reduced-density amorphous InGaZnO4 (ρ = 4.75 g cm⁻³), O atom (bonded to 3 In; 3.14 Å from the defect) at an O vacancy (charge +2; the missing O was bonded to 2 In, 1 Ga and 1 Zn; nearest metals Ga at 2.1 Å, In at 2.2 Å, In at 2.7 Å, Zn at 2.9 Å and Ga at 3.1 Å)
functional: r2SCAN
remark: not checked against measurements; a learned potential made the glass; includes a lasting rearrangement of the glass; without the cell's charged background, about 0.2 eV higher per unit of positive charge; with the core hole its sign may differ
O 1s binding energy shift without final-state effects, relative to the O average in the defect-free film: -0.11 eV
O 1s binding energy shift in the initial-state approximation, relative to the same atom without the defect: 0.45 eV